| Compound | Symmetry | Case | Theory | Remark | Result |
|---|---|---|---|---|---|
| ScTaOs2 | Fm-3m | - | r2SCAN meta-GGA | - | modulus of rigidity 136 GPa; E 345 GPa |
| Mg27Se26S | Fm-3m | - | r2SCANh | - | computed band gap including spin-orbit coupling 2.89 eV; theoretical density 4.15 g cm⁻³; formation energy with respect to competing phases 12 meV atom⁻¹ |
| FeNi15Sb4 | P21/m | - | r2SCAN meta-GGA | - | modulus of rigidity 63 GPa; E 170 GPa |
| KNd2NbO6 | C2/m | (001)-oriented surface | band alignment (HSE06, as a correction to r2SCAN+rVV10) | 4f levels left out | limiting carrier injection barrier from rutile TiO2 (HSE06) -3.18 eV; hole barrier Φ_h from rutile TiO2 at the HSE06 level -3.18 eV; HSE06 electron injection barrier from rutile TiO2 at the most stable facet 4.94 eV |